Simulation summary

With r²SCAN+rVV10, we obtain for Cs₃I₂Cl (P3̄m1, trigonal) a volume per atom of 50.8 Å3/atom. Calculations on intermetallic PdPt₂Ag (R3̄m, rhombohedral) with DFT (r2SCAN) yield a density of states at the Fermi energy of 0.92 per eV per atom. With r²SCAN+rVV10, we obtain for BaSn2Bi3 (Pmmn) an electron occupation of the 5p subshell per barium atom of 6.0, a Ba 5p-band center vs. EF (occupied states) of -13.89 eV, an electron occupation of the 5s subshell per tin atom of 1.7, a Sn 5s-band center vs. EF (occupied states) of -6.67 eV, an electron occupation of the 5p subshell per tin atom of 2.5 and a Sn 5p-band center vs. EF (occupied states) of -2.57 eV. Calculations on Rb2CaZnAs2 (Ibam) with r²SCAN+rVV10 shifted to the HSE06 gap yield a calculated optical absorption onset relative to Eg of 0.34 eV, a threshold energy for direct absorption of 10 per micrometer of 2.41 eV, an absorption coefficient at 589 nm from direct transitions of 3.8 per μm and a theoretical maximum power conversion efficiency of a 0.5 μm thick solar cell from direct absorption of 19.6 %.